DFT results

At the DFT-HSE06 level, the In_Si–C_i center in diamond cubic Si (space group Fd-3m) (charge 0, spin 1/2, about Cs symmetry, nucleus: Si with 4 Si at 2.33 to 2.36 Å, 3.41 Å from the atom with the most spin, mean of 2 alike) (remark: sensitive to the k-mesh) shows a net spin within the atom's Voronoi cell of 0.038 electrons, an integrated s spin density inside the atomic PAW sphere of 0.003 electrons, a spin-up minus spin-down p occupation in the atom's PAW sphere of 0.016 electrons and a d-orbital spin population in the atom's PAW sphere of 0.001 electrons.